According to r2SCAN, trigonal SrAlSiH [P3m1] has a heat of formation of -0.53 eV per atom.

According to r2SCAN-L, SrLaNiO4 [Cmcm] (remark: doubtful: it includes the strain energy of another functional's geometry) has a heat of formation of -2.59 eV per atom.